First-principles data

Compound	Symmetry	System	Method	Result
ClHMg	P6_3/mmc, no. 194	-	B3LYP	calculated electronic band gap 4.7 eV
CdCoRhTi	F-43m, no. 216	-	GGA-PBEsol	cell volume per atom 14 Å³/atom
Nb2Ni	Fmmm, no. 69	-	rVV10	calculated electronic band gap 0.0 eV
FeNb8	Fmmm, no. 69	-	MS0	mean density of states in a window of roughly ±0.2 eV centred on E_F 0.976 states/eV per atom
Zr4Co3NiSi4	I-42m	+1% biaxial strain in the (001) plane	GGA-PBEsol	mean density of states in a window of roughly ±0.4 eV centred on E_F 1.155 states/eV per atom; ΔE vs. the undeformed cell 2.538 meV per atom; ⟨σ_∥⟩ (tension positive) 2.684 GPa
Cd5Cu	Cmmm, no. 65	at 2 GPa	MS-B86bl	mean density of states in a window of roughly ±0.2 eV centred on E_F 0.341 states/eV per atom
Cl3KZn	Pm-3m, no. 221	-	SevenNet-l3i5 (machine-learned potential)	ΔE_f -1.5 eV atom⁻¹
ordered Cs0.5K0.5GeAs	P3m1, no. 156	-	r²SCAN	cell volume per atom 29 Å³/atom